First-principles data

Formula & System & Functional & Remark & Result \\
\hline
Si0.5Ge0.5(100)-2×1 capped with one F per dimer atom & etch step (*Ge)GeF3 + *Ge-F → *Ge + *Ge + GeF4(g) (GeF4 leaving, with a neighbour's F; once the site has reacted with 2 F2), periodic surface cell, 1.22 nm² in area & r²SCAN+rVV10 & one random arrangement of the alloy; the saddle covers only a later part of the step & germanium-fluorine distance in the transition-state geometry, for the bond that forms 1.72 Å; Ge-F separation at the saddle point (bond broken in the reaction) 5.02 Å; Ge-Ge distance at the transition state, a bond that the reaction breaks 2.94 Å; ω_imag at the TS, lower bound on its absolute value 83 1/cm \\
H-Ge(110) surface with each top Ge atom singly terminated & etch step (*Ge)(*GeH)2GeF + HF(g) → (*Ge)(*GeH)GeF2 + *GeH2 (HF breaking the Ge-Ge chain bond), simulation box with 1.36 nm² in-plane area & r²SCAN+rVV10 & - & Ge-F distance at the transition state (a bond that the reaction forms) 2.00 Å; Ge-H distance at the transition state (a bond that the reaction forms) 1.81 Å; scissile F–H bond length in the transition structure 1.14 Å; TS bond distance of the Ge–Ge bond cleaved in the reaction 3.04 Å; lower bound on the wavenumber of the unstable (imaginary) mode at the TS 674 1/cm \\